Formula  Space group  Method  Atomic volume [Å³/atom]
Ag3CuIn8  C222  RPBE  23.9
AuBiOSe  R3m  MACE-MPA-0 (machine-learned potential)  22.3